Computed values

Q: What does r²SCAN give for the perfect dislocation of pure screw character in InP [F-43m, No. 216] (Burgers vector b = 1/2⟨110⟩, ξ = ⟨110⟩, lowest-energy core configuration among those tried, dipole supercell, d_core–core = 20 Å) (remark: not checked against measurements; a split core, whose energy depends on the cell; the lowest core is split in two, so its energy depends on the cell)?
A: The E_core (rc = b) is 0.350 eV/Å and the line energy of the dislocation, sum of core energy and elastic strain energy is 0.656 eV/Å.